Computed values

With r²SCAN+rVV10, we obtain for a surface O atom (bonded to Al, and to N of the adsorbate; 0.5 Å below the adsorbate-free surface's top heavy atom) beside reacted atomic N (turned into NH (with H from the slab, on O)) on a-Al2O3 with OH coverage of 7.2 nm⁻² (surface coverage 0.90 nm⁻²) (remark: one small patch, and a learned potential made the glass; the surface is metastable, as it has a lower form; other products may be lower) an oxygen–aluminum bond length of 1.89 Å and a bond length between surface O and adsorbate N of 1.33 Å.